Calculated properties

Calculations on the (11-20) surface of Cs3RbK2Sb2 in P3m1 (12.3 Å film) with r2SCAN meta-GGA yield a valence band maximum below the vacuum level of 2.3 eV.
Calculations on a (101)-oriented OsRb₂O₄ surface in #121 (film 15.2 angstroms in thickness) with MS1 yield a valence band maximum below the vacuum level of 3.6 eV.
Calculations on a 2D sheet of SiSbSe₃ in #148 (1L nanosheet) with MVS yield a valence band maximum below the vacuum level of 5.7 eV.
With HSE06 hybrid DFT, we obtain for a 2D sheet of Ta₂FeS₆ in #12 (2L) a valence band maximum below the vacuum level of 6.0 eV.